α-Al$_2$O$_3$ (space group R$\bar{3}$c), C$_{Al}$-V$_{Al}$ complex, charge 0, spin 1, about C1 symmetry, nucleus: O with 3 Al at 1.87 to 1.94 Å, 9.36 Å from the atom with the most spin / DD-PBE0 on HSE06 geometries (remark: the ground state is unsure) / isotropic hyperfine interaction with the oxygen-17 nucleus: -28.9 MHz / axial component of the ¹⁷O hyperfine tensor, (A∥ − A$_{iso}$)/2: -63.7 MHz / e²qQ/h for ¹⁷O: -13.9 MHz / spin-up minus spin-down electron count in the atom's Voronoi cell: 0.824 electrons
monoclinic HfO$_2$, C$_{O}$-Ca$_{Hf}$ complex, charge -1, spin 1/2, on the O site with 3 Hf at a mean 2.08 Å, about C1 symmetry, nucleus: O with 3 Hf at 2.04 to 2.14 Å, 2.72 Å from the atom with the most spin / DFT-HSE06 / isotropic hyperfine interaction with the oxygen-17 nucleus: -9.64 MHz / axial component of the ¹⁷O hyperfine tensor, (A∥ − A$_{iso}$)/2: -4.14 MHz / spin-up minus spin-down electron count in the atom's Voronoi cell: 0.032 electrons / site-projected net spin of s character (PAW sphere): 0.001 electrons / atomic p spin population ρ$_p$ (PAW sphere): 0.019 electrons
rutile TiO2 (space group P42/mnm), Ag on Ti's site, charge 0, spin 1/2, about D2h symmetry, nucleus: O with 2 Ti at 1.89 to 1.90 Å and 1 Ag at 2.09 Å, 2.09 Å from the atom with the most spin, mean of 2 alike / DFT-HSE06 (remark: this charge is never the stable one) / isotropic hyperfine interaction with the oxygen-17 nucleus: -91.7 MHz / axial component of the ¹⁷O hyperfine tensor, (A∥ − A$_{iso}$)/2: -26.6 MHz / e²qQ/h for ¹⁷O: -4.94 MHz / EFG asymmetry parameter η: 0.38 / spin-up minus spin-down electron count in the atom's Voronoi cell: 0.171 electrons / site-projected net spin of s character (PAW sphere): 0.012 electrons
HfSiO4 (space group I41/amd), Ni on Hf's site, charge 0, spin 1, about C1 symmetry, nucleus: O with 1 Si at 1.61 Å, 1 Ni at 2.02 Å and 1 Hf at 2.08 Å, 2.02 Å from the atom with the most spin / r2SCAN on HSE06 geometries (remark: in a test radical the isotropic part was over 25% off the all-electron value) / isotropic hyperfine interaction with the oxygen-17 nucleus: -22.1 MHz / axial component of the ¹⁷O hyperfine tensor, (A∥ − A$_{iso}$)/2: -6.67 MHz
low quartz (SiO$_2$), Ga$_{Si}$-Li$_{i}$ complex, charge -1, spin 1/2, about C1 symmetry, nucleus: O with 1 Si at 1.57 Å and 1 Ga at 1.88 Å, 1.88 Å from the atom with the most spin / DFT-HSE06 (remark: this charge is never the stable one) / isotropic hyperfine interaction with the oxygen-17 nucleus: -120 MHz / axial component of the ¹⁷O hyperfine tensor, (A∥ − A$_{iso}$)/2: -19.1 MHz / spin-up minus spin-down electron count in the atom's Voronoi cell: 0.127 electrons / site-projected net spin of s character (PAW sphere): 0.013 electrons / atomic p spin population ρ$_p$ (PAW sphere): 0.089 electrons
zircon (ZrSiO$_4$), point defect N$_{O}$, charge +2, spin 1/2, about C1 symmetry, nucleus: O with 1 Si at 1.60 Å and 2 Zr at 2.16 to 2.32 Å, 2.8 Å from the atom with the most spin / DFT-HSE06 (remark: a lower, rearranged state exists) / isotropic hyperfine interaction with the oxygen-17 nucleus: -3.72 MHz / axial component of the ¹⁷O hyperfine tensor, (A∥ − A$_{iso}$)/2: -4.60 MHz / e²qQ/h for ¹⁷O: -2.75 MHz / EFG asymmetry parameter η: 0.79 / spin-up minus spin-down electron count in the atom's Voronoi cell: 0.024 electrons / site-projected net spin of s character (PAW sphere): 0.001 electrons
cubic Y$_2$O$_3$, Ca$_{Y}$-H$_{i}$ complex, charge -1, spin 1/2, on the Y site with 6 O at a mean 2.28 Å, about C1 symmetry, nucleus: O with 4 Y at 2.26 to 2.31 Å and 1 H at 2.50 Å, 2.5 Å from the atom with the most spin / PBEsol on HSE06 geometries (remark: this charge is never the stable one) / isotropic hyperfine interaction with the oxygen-17 nucleus: -11.7 MHz / axial component of the ¹⁷O hyperfine tensor, (A∥ − A$_{iso}$)/2: -9.55 MHz / e²qQ/h for ¹⁷O: -0.83 MHz / spin-up minus spin-down electron count in the atom's Voronoi cell: 0.060 electrons
monoclinic ZrO$_2$, Si$_{Zr}$-V$_{O}$ complex, charge -1, spin 1/2, on the O site with 3 Zr at a mean 2.09 Å, about C1 symmetry, nucleus: O with 1 Si at 1.69 Å and 2 Zr at 2.10 to 2.22 Å, 1.69 Å from the atom with the most spin / DD-PBE0 on HSE06 geometries / isotropic hyperfine interaction with the oxygen-17 nucleus: -26.8 MHz / axial component of the ¹⁷O hyperfine tensor, (A∥ − A$_{iso}$)/2: -6.08 MHz / e²qQ/h for ¹⁷O: -2.92 MHz / spin-up minus spin-down electron count in the atom's Voronoi cell: 0.039 electrons
rutile GeO2 (space group P42/mnm), As on Ge's site next to a vacancy of O, charge 0, spin 1/2, about Cs symmetry, nucleus: O with 3 Ge at 1.86 to 1.96 Å, 1.96 Å from the atom with the most spin, mean of 2 alike / PBEsol on HSE06 geometries (remark: this charge is never the stable one) / isotropic hyperfine interaction with the oxygen-17 nucleus: -79.6 MHz / axial component of the ¹⁷O hyperfine tensor, (A∥ − A$_{iso}$)/2: -7.24 MHz / e²qQ/h for ¹⁷O: 7.65 MHz / spin-up minus spin-down electron count in the atom's Voronoi cell: 0.056 electrons
HfZrO$_4$ (space group Pc), Sc$_{Hf}$-Ta$_{Hf}$ complex, polar orthorhombic phase, Hf and Zr in alternate (001) planes, charge +1, spin 1/2, about C1 symmetry, nucleus: O with 2 Zr at 2.04 to 2.15 Å and 1 Hf at 2.15 Å, 2.76 Å from the atom with the most spin / r2SCAN on HSE06 geometries (remark: in a test radical the isotropic part was over 25% off the all-electron value) / isotropic hyperfine interaction with the oxygen-17 nucleus: -5.75 MHz / axial component of the ¹⁷O hyperfine tensor, (A∥ − A$_{iso}$)/2: -4.86 MHz
MgO (space group Fm-3m), Na on Mg's site next to Ti on Mg's site, charge -1, spin 1, about C2v symmetry, nucleus: O with 6 Mg at 2.10 to 2.11 Å, 4.72 Å from the atom with the most spin, mean of 4 alike / r2SCAN on HSE06 geometries (remark: in a test radical the isotropic part was over 25% off the all-electron value) / isotropic hyperfine interaction with the oxygen-17 nucleus: -0.45 MHz / axial component of the ¹⁷O hyperfine tensor, (A∥ − A$_{iso}$)/2: -0.13 MHz
wurtzite ZnO (space group P63mc), Ag on Zn's site next to a vacancy of Zn, charge +1, spin 1, about C1 symmetry, nucleus: O with 1 Ag at 1.89 Å and 2 Zn at 1.92 to 1.93 Å, 3.67 Å from the atom with the most spin / DFT-HSE06 (remark: the ground state is unsure) / isotropic hyperfine interaction with the oxygen-17 nucleus: 0.44 MHz / axial component of the ¹⁷O hyperfine tensor, (A∥ − A$_{iso}$)/2: 6.50 MHz / e²qQ/h for ¹⁷O: -10.1 MHz / EFG asymmetry parameter η: 0.60 / spin-up minus spin-down electron count in the atom's Voronoi cell: -0.014 electrons / atomic p spin population ρ$_p$ (PAW sphere): -0.011 electrons
beta-Ga2O3 (space group C2/m), C on O's site next to Sn on Ga's site, charge 0, spin 1/2, on the Ga site with 6 O at a mean 2.00 Å and the O site with 3 Ga at a mean 1.87 Å, about Cs symmetry, nucleus: O with 3 Ga at 1.84 to 1.97 Å, 2.95 Å from the atom with the most spin / r2SCAN on HSE06 geometries (remark: this charge is never the stable one; in a test radical the isotropic part was over 25% off the all-electron value) / isotropic hyperfine interaction with the oxygen-17 nucleus: -16.1 MHz / axial component of the ¹⁷O hyperfine tensor, (A∥ − A$_{iso}$)/2: -5.48 MHz
InGaZnO$_4$ (space group P2/m), point defect Rh$_{Ga}$, Ga and Zn ordered in rows, charge -1, spin 1/2, about Cs symmetry, nucleus: O with 2 Zn at 1.92 Å, 1 Ga at 1.96 Å and 1 Rh at 2.25 Å, 2.25 Å from the atom with the most spin / PBEsol on HSE06 geometries / isotropic hyperfine interaction with the oxygen-17 nucleus: -73.7 MHz / axial component of the ¹⁷O hyperfine tensor, (A∥ − A$_{iso}$)/2: -17.6 MHz / e²qQ/h for ¹⁷O: -1.11 MHz / spin-up minus spin-down electron count in the atom's Voronoi cell: 0.120 electrons